Calculated properties

When a (011)-oriented CaSn2O4 surface in Imma is calculated with DFT-r2SCAN (remark: may be polar), the surface energy is 0.99 J/m2.

When a (11-20)-oriented rh-In2O3 surface is calculated with DFT-r2SCAN, the surface energy is 1.52 J/m2.

When a (01-13)-oriented Cs2RbK6P3 surface in P-3m1 is calculated with DFT-r2SCAN, the surface energy is 0.23 J/m2.

When a (11-1)-oriented LiLa3HfTiO9 surface in P1 is calculated with DFT-r2SCAN, the surface energy is 1.31 J/m2.

We ran DFT-PBEsol on a (112)-oriented V2Fe4BeSi surface in P4/mmm (non-spin-polarized) and found that its surface energy is 3.30 J/m2.

When a (112)-oriented Be3SiB2 surface in I-42d is calculated with DFT-r2SCAN (remark: may be polar), the surface energy is 1.52 J/m2.

When a (231)-oriented Ni4Pd surface in I4/m is calculated with r²SCAN+rVV10, the surface energy is 2.49 J/m2.

We ran DFT-r2SCAN on a (01-12)-oriented Zr6MnRu3Zn2O2 surface in R-3m and found that its surface energy is 1.99 J/m2.

When a (101)-oriented NaGaH4 surface in I4_1/a is calculated with DFT-r2SCAN, the surface energy is 0.19 J/m2.

We ran DFT-r2SCAN on a (112)-oriented AgCu2SbS4 surface in I-42m and found that its surface energy is 0.35 J/m2.

We ran DFT-r2SCAN on the (010) surface of ZnPt3O4 in Cmmm and found that its surface energy is 1.43 J/m2.

We ran DFT-r2SCAN on a (111)-oriented cubic Cs2AgSbCl6 surface and found that its surface energy is 0.18 J/m2.

When a (10-10)-oriented BaBe3O4 surface in P-62c is calculated with DFT-r2SCAN, the surface energy is 1.19 J/m2.

We ran DFT-r2SCAN on a (10-10)-oriented CrRu3Al2 surface in P-3m1 and found that its surface energy is 2.69 J/m2.

When the (100) surface of Cu2NiCl6 in C2/m is calculated with r²SCAN+U, the surface energy is 0.07 J/m2.

We ran DFT-r2SCAN on the (0001) surface of ZnWN2 in R3m (remark: may be polar) and found that its surface energy is 1.69 J/m2.

When the (110) surface of AgCuAl2S4 in I-4 is calculated with DFT-r2SCAN, the surface energy is 0.81 J/m2.

When a (111)-oriented ordered Na0.875Li0.125CaAs surface in F-43m is calculated with DFT-r2SCAN (remark: may be polar), the surface energy is 0.57 J/m2.

We ran DFT-r2SCAN on a (121)-oriented MnAl4N5 surface in I-4 and found that its surface energy is 2.12 J/m2.

When a (0001)-oriented Ta9Ir2Cu surface in P-3c1 is calculated with DFT-r2SCAN, the surface energy is 2.77 J/m2.

We ran DFT-r2SCAN on a (110)-oriented TaMoO4 surface in I4_1md and found that its surface energy is 1.39 J/m2.

We ran DFT-r2SCAN on a (111)-oriented V3Mn3Fe4Si2C2 surface in F-43m and found that its surface energy is 2.17 J/m2.

We ran DFT-r2SCAN on a (132)-oriented Y6Rh5Cu surface in Cmmm and found that its surface energy is 1.28 J/m2.

When a (310)-oriented Mn3BSb surface in Pm-3m is calculated with DFT-r2SCAN, the surface energy is 1.26 J/m2.

We ran DFT-PBEsol on a (140)-oriented HfTi2Cr3Ge3 surface in Amm2 and found that its surface energy is 2.21 J/m2.

When a (110)-oriented AgNiO3 surface in Cmmm is calculated with DFT-r2SCAN, the surface energy is 0.93 J/m2.

When a (111)-oriented Mg2TiNbO5N surface in P1 is calculated with DFT-r2SCAN, the surface energy is 1.12 J/m2.

We ran DFT-r2SCAN on a (001)-oriented Ba2Si5N8 surface in Pmn2_1 (remark: may be polar) and found that its surface energy is 2.02 J/m2.

As measured, Al2O3 (phase not stated) has a mean surface energy of 0.905 J/m² (face). We ran DFT-r2SCAN on a (100)-oriented Al2O3 surface in Pbcn and found that its surface energy is 1.59 J/m2.

When a (011)-oriented Lu2Ta3ReRu8OsSn5 surface in P1 is calculated with DFT-r2SCAN, the surface energy is 2.28 J/m2.

We ran DFT-PBEsol on a (101)-oriented Zn11Sn3Ge4Sb2Te10 surface in I-4m2 and found that its surface energy is 0.46 J/m2.

When a (0001)-oriented K2CaY2Te5 surface in R3m is calculated with r²SCAN+rVV10 (remark: may be polar), the surface energy is 0.54 J/m2.